Simulation summary

compound; case; theory; remark; result
slab model of the orthorhombic Pca21 HfO2 (011) surface (free-standing, 8 cation layers); polar along c, each face carrying 1 NH in place of 1 O per 37 Å²; LDA on r²SCAN+rVV10 geometries; "not checked against measurements; includes the effect of the field from its faces' net charge; it may have no barrier to the lower form; only metastable"; "surface excess energy per unit area, averaged over the top and bottom surfaces and referenced to the crystal and free NH3 and H2O at 0 K 2.376 J m-2; total energy referenced to the monoclinic (P21/c) bulk crystal and isolated NH3 and H2O at T = 0 K 736.9 meV per cation"
a free-standing (101) film of 8 cation layers cut from polar orthorhombic (Pca21) ZrO2; polar axis c, with 4 H2O taken up on each face per 37 Å² cell; LDA on r²SCAN+rVV10 geometries; "not checked against measurements; includes the effect of the field from its faces' net charge; it may have no barrier to the lower form; only metastable"; "slab energy in excess of the bulk crystal and free H2O at 0 K, divided by the total area of both surfaces -0.805 J m-2; total energy referenced to the bulk monoclinic (P21/c) crystal and isolated H2O molecules at T = 0 K -192.7 meV per cation"
free-standing (111) slab of monoclinic (P21/c) Hf0.5Zr0.5O2 with 2 cation layers; Hf and Zr ordered on alternate planes, bare slab with its in-plane cell relaxed, areas taken before relaxation; r²SCAN on r²SCAN+rVV10 geometries; "not checked against measurements; the film left that phase as it relaxed, and what it became depends on the search"; "surface excess energy per unit area relative to the parent crystal, averaged over both sides 0.952 J m-2; ΔE_tot w.r.t. the bulk P21/c phase 727.4 meV per cation; abs(E_vac(top face) − E_vac(bottom face)) 0.00 eV"